Calculated properties

According to r2SCAN+rVV10, a hexagonal Cr₂AlC(10-10)/tetragonal V₈N(110) junction has an ideal work of separation of 5.06 J/m^2, a shortest interatomic distance across the interface of 2.02 Å and a contact potential across the interface of 0.618 eV.

According to r²SCAN, ZrB (R-3m) has a relative mass increase Δm/m_0 for the first Mg uptake step of 11.9 %.

According to r2SCAN+rVV10, a hexagonal PdTe(10-10)/tetragonal BaO₂(110) junction (remark: this method failed a lab check: work of separation) has an ideal work of separation of 0.446 J/m^2.

According to r2SCAN+rVV10, I4/mmm K2HgO2(001) on P63/mmc WS2(0001) has an ideal work of separation of 0.287 J/m^2, a shortest interatomic distance across the interface of 3.33 Å and an interface dipole barrier of -1.24 eV.